Calculated properties

GaPoBr (space group P2<sub>1</sub>/c), substitutional Zn on the Ga site
functional: r2SCAN+rVV10 with HSE06 band edges
remark: further charges may be stable
zero phonon line (electron capture at charge 0): 1.49 eV
relaxation energy (electron capture at charge 0): 0.90 eV
mean phonon energy (electron capture at charge 0): 10 meV
lower bound on the Huang Rhys factor (electron capture at charge 0): 85.5
classical barrier to nonradiative capture (electron capture at charge 0): 0.10 eV
emission peak if radiative (electron capture at charge 0): 0.59 eV

ZrRu<sub>6</sub>P<sub>4</sub> (0001) (space group P-6m2), outermost layer Ru<sub>3</sub>P<sub>3</sub>, subsurface ZrRu<sub>3</sub>P and, on the other side, outermost layer ZrRu<sub>3</sub>P, subsurface Ru<sub>3</sub>P<sub>3</sub>
functional: r²SCAN
mean surface energy: 2.57 J/m²
mean tensile surface stress averaged over directions: 1.8 N/m

monoclinic divanadium trioxide (100), outermost layer O, subsurface V, from the bulk band edges
functional: HSE06
electron affinity: 2.88 eV

CaSi(BO3)2 (space group R-3), self-trapped hole
functional: r²SCAN
trapping energy: 0.94 eV
level above valence band: 2.37 eV
distortion energy: 1.43 eV
hopping barrier: 0.04 eV

C15 YIr2 (space group Fd-3m), (100) surface, ending in half a plane of Ir over Y
functional: r²SCAN
tensile surface stress averaged over directions: 2.6 N/m

defect chalcopyrite zinc aluminum telluride (110), outermost layer half a layer of AlTe<sub>2</sub>, subsurface Te, from the bulk band edges
functional: r2SCAN+rVV10
ionization energy: 6.01 eV

C<sub>12</sub>H<sub>14</sub>N<sub>4</sub>O<sub>4</sub>Zn (space group C2/c)
functional: HSE06
computed layer band gap: 4.99 eV

Ti<sub>2</sub>Mo<sub>2</sub>Ru (110) (space group I4/mmm), outermost layer Ti<sub>2</sub>Mo<sub>2</sub>Ru, subsurface Ti<sub>2</sub>Mo<sub>2</sub>Ru
functional: r²SCAN
outer atoms move out from slab middle (Ru): -0.16 Å
outer atoms move out from slab middle (Mo): -0.04 Å
outer atoms move out from slab middle (Ti): -0.07 Å